Simulation summary

chromium(II) chloride (CrCl2) [Pnn2, #34], under biaxial strain of -1.6% in the (001) plane; SevenNet-0 (machine-learned potential); energy difference ΔE with respect to the unstrained lattice 1.493 meV atom⁻¹; mean biaxial stress (tension positive) -0.578 GPa
2H-aluminum phosphide; SCAN; calculated bandgap energy 2.30 eV [measured: AlP (zincblende, F-43m): band gap 2.45 eV (298 K, indirect)]